First-principles data

oxygen adatom on oxygen-precovered molybdenum (321) (13.2 × 10¹⁴ preadsorbed atoms/cm²), surface cell area 1.67 nm² / optB88-vdW//rev-vdW-DF2 (remark: the same calculation in rev-vdW-DF2 missed its lab check on clean surfaces; the layer rearranges into a lower form than its reference; the clean surface's cell may differ in width) / adsorption energy difference from the bare surface (positive if weaker): -0.06 eV